Simulation summary

[DD-PBE0] interstitial H in amorphous In-Ga-Zn-O with an In:Ga:Zn atomic ratio of 3:1:2, realization no. 5 of the 168-atom cell, electron chemical potential at the CBM, atomic reference ½H2 (remark: a learned potential made the glass; the activation energy is too high, to judge by measurements; the highest saddle's energy is only estimated): ΔE_f(min) + ΔE_m(long-range) for charge state +1 = 0.44 eV